Calculated properties

PdSe2 in C2/m; DFT-r2SCAN; unscreened free-carrier plasma energy ħω_p 3.11 eV; unscreened plasma energy (minimum over polarisation directions) 2.46 eV; ħω of the lowest plasmon 19.08 eV; −Re(ε)/Im(ε) at a wavelength of 633 nm 0.10; solar absorptance of an opaque sample 43 %; VLT (10 nm film) 26 %